First-principles data

## In2Si2O7 (indium pyrosilicate) in C2/m, No. 12
r2SCAN+rVV10 results
enthalpy of formation: -2.56 eV/atom

## Cu15B16Se31(OH) in P1, No. 1
r2SCANh results
enthalpy of formation: -0.26 eV/atom

## Zr4NbHgCdTlB8 in P3m1
DFT-r2SCAN results
enthalpy of formation: -0.76 eV/atom

## Li2MgC3 in P-4n2, No. 118
DFT-r2SCAN results
enthalpy of formation: -0.01 eV/atom